second intermediate for oxidative attack of aqueous H<sub>2</sub>O<sub>2</sub> on the Si-Sn bond of the SiGeSn model cluster SiF<sub>3</sub>-SnH<sub>3</sub>, 3 further explicit waters, etchant at 1 mol/L, multistep oxidation; at this point: adduct | ωB97M-V/SMD//B3LYP-D4 | Si-Sn Wiberg bond order (bond to the leaving group) 0.79 | intrinsic atomic orbital partial charge on the central silicon atom 1.61 e | leaving-tin IAO charge 0.32 e